DFT results

r²SCAN+rVV10 run on clean ruthenium (0001) surface, reaction RuCp2 → C10H9Ru* + H* (by C-H scission; RuCp2 = bis(cyclopentadienyl)ruthenium) at a full inhibitor layer of 3-hexyne (bound by hexyne → C6H9* + ½ H2; 3.2 per nm²), less one molecule per cell,, 1.57 nm² cell (remark: an unconfirmed saddle) finished: transition-state Bader charge of the reacting C atom = -0.24 e, transition-state Bader charge of the reacting H atom = -0.02 e
r²SCAN+rVV10 run on a-SiO2 with a surface OH coverage of 4.1 per nm², reaction [C5H8O2]H* + RuO4 → [C5H8O2]ORuO2(OH)* at a full inhibitor layer of pivalic acid (bound by tBuCOOH + OH* → C5H9O2* + H2O; 2.8 per nm²), less one molecule per cell,, 1.45 nm² cell (remark: one patch of a glass that a learned potential made; the slab has a lower form) finished: transition-state Bader charge of the reacting C atom = -0.11 e, transition-state Bader charge of the reacting H atom = 0.43 e
r²SCAN+rVV10 run on clean tungsten (110) surface, reaction phenol → C6H5O* + H* (by C-H scission), 1.13 nm² cell finished: transition-state Bader charge of the reacting C atom = -0.46 e, transition-state Bader charge of the reacting H atom = -0.14 e
r²SCAN+rVV10 run on bilayer-stepped 4H-SiC(000-1), otherwise H-saturated, reaction SiCl3CH3(g) → SiCl2CH3* + Cl* (dissociative adsorption; SiCl2CH3 goes to the C atom and Cl to the Si atom) at an atom of a step's edge and the lower terrace's nearest (bare Si and bare C), 2.62 nm² cell finished: transition-state Bader charge of the reacting C atom = -2.74 e, transition-state Bader charge of the reacting Cl atom = -0.79 e